[r2SCAN] Ni2Bi3 (space group R-3c, no. 167): reflectance trough wavelength = 570 nm, R at the reflectance dip = 60 %
[r2SCAN] YMg9Zn2 (space group I41/amd, no. 141): reflectance trough wavelength = 600 nm, R at the reflectance dip = 74 %